- dissociative electron attachment to gas-phase AlBr2I yielding Br⁻ and AlBrI: r²SCAN-D4//ωB97X-D3(BJ) (remark: not checked against measurements) thermochemical threshold energy at 0 K 0.76 eV
- RuCp2 adsorbed on Si(100)-(2×1), with one OH and one H on each dimer, and every OH on the same side of the row, coverage 0.85 per nm², intact: CCSD(T)-corrected RPA+rSE//r²SCAN+rVV10 (remark: not checked against measurements) adsorption energy (negative if bound) -0.72 eV
- perovskite PbZrO3, stress-free, space group R3c, pseudocubic axes a ≤ b ≤ c, single domain at 0 K and fixed strain: DFT-LDA (remark: not checked against measurements; the cell is polar, so this may be a frozen ferroelectric's response) static permittivity along a 65.9, static permittivity along b 68.0, static permittivity along c 68.0
- second transition state in the aqueous cleavage of the Si-O bond of Si(OH)-O at a corner of the cage Si4O6, whose other corners bear H (a cluster model of SiO2) by HF, 3 further explicit waters, etchant at 1 mol/L, associative path; at this point: Si-O breaks and H transfer: ωB97M-V/SMD//B3LYP-D4 Si-O Wiberg bond order (bond to the leaving group) 0.30, intrinsic atomic orbital charge on the central Si 1.93 e, intrinsic atomic orbital charge on the leaving O -0.95 e